| compound | functional | work of separation [J/m²] | shortest distance across [Å] | interface dipole [eV] |
|---|---|---|---|---|
| F-43m ZnSe (110) covered by F-43m CuBr (110) | r2SCAN+rVV10 | 0.725 | 2.32 | 0.0872 |
| Fm-3m NaF (100) covered by Fm-3m BaF<sub>2</sub> (111) | r2SCAN+rVV10 | 0.333 | 2.33 | -0.0107 |
| P2<sub>1</sub>/m PbTi<sub>3</sub>O<sub>7</sub> (100) covered by Fm-3m SrO (100) | r2SCAN+rVV10 | 1.36 | 1.82 | -0.973 |
| Cmcm AgCuS (010) covered by Fm-3m LiF (100) | r2SCAN+rVV10 | 0.218 | 2.58 | 0.0220 |